NbW in Fd-3m, -1% uniaxial strain along [001] / r2SCAN / volume: 16.7 A^3/atom
ordered Mg0.25Cd0.5Zn0.25S0.25Se0.75 in Pm, #6 / PBEsol / lowest zone-centre optic mode frequency (negative when imaginary): 31.29 1/cm